Task: estimate the DFT-PBEsol result for trisodium orthovanadate [I4̄2m].
Answer: computed widest gap in the density of states around EF 3.910 eV and computed occupied-unoccupied gap 3.910 eV

Task: estimate the DFT-HSE06 result for a neutral Hf-site vacancy (6-fold site) in trihafnium tetranitride [Fd3̄m] (28-site supercell) (remark: doubtful: the moment doesn't fit the electron count, so bands are partly filled on this k-mesh).
Answer: computed widest gap in the density of states around EF 0.921 eV, computed occupied-unoccupied gap 0.000 eV, total spin magnetic moment of the cell 2.5 Bohr magnetons and largest single-site spin moment (m_max) 0.287 Bohr magnetons
In experiments on undoped Hf3N4 (cubic (c-Hf3N4), I-43d), the band gap is 1.8 eV.

Task: estimate the PBE0 result for a neutral O vacancy (next to 2 Ta and 1 Y) in YScTa2O8 [P2] (24-atom cell).
Answer: computed widest gap in the density of states around EF 3.084 eV and computed occupied-unoccupied gap 2.932 eV

Task: estimate the DFT-HSE06 result for a free-standing 2D crystal of ordered Sn₀.₅Ge₀.₅S₂.
Answer: computed widest gap in the density of states around EF 1.853 eV and computed occupied-unoccupied gap 1.853 eV